First-principles data

A 2D sheet of ordered WSe1.5S0.5 (Cm) (1 layer) was studied in LDA, where its directionally averaged hole effective mass (harmonic mean) equals 0.454 m_0.